| compound | case | functional | remark | potential energy with respect to the substrate at rest and the projectile at infinite separation [eV] |
|---|---|---|---|---|
| amorphous SiO2 with 1.4 free OH per nm² | one impact of a neutral 25 eV O atom, incident along the normal, aimed at a point 0.1 Å from the highest Si atom, on a line that passes 1.28 Å from O at the top and 1.96 Å from H 0.1 Å above the top, slab at 0 K, at the moment of the greatest force on the projectile | DFT (r2SCAN) | not checked against measurements; one trajectory, not a mean; a learned potential made the glass | 16.77 |
| reconstructed β-Si3N4(0001) surface, free of adsorbates | one impact of a neutral 25 eV H atom, at normal incidence, lateral offsets 1.78 Å from N (0.8 Å down from the top) and 0.46 Å from Si (1.9 Å down from the top), surface at 0 K, at F_max on the projectile | RPBE on r2SCAN geometries | not checked against measurements; one trajectory, not a mean | 16.75 |
| initially bare Si(100), with buckled dimers (p(2×2)), after adding 13.5 F per nm² | one impact of a neutral 15 eV Ar atom, incident along the normal, aimed at a point 0.1 Å from the highest Si atom, on a line that passes 1.30 Å from F 0.8 Å above the top and 1.50 Å from F 0.6 Å above the top, slab at 0 K, at the moment of the greatest force on the projectile | r2SCAN+rVV10 on r2SCAN geometries | not checked against measurements; one trajectory, not a mean | 7.64 |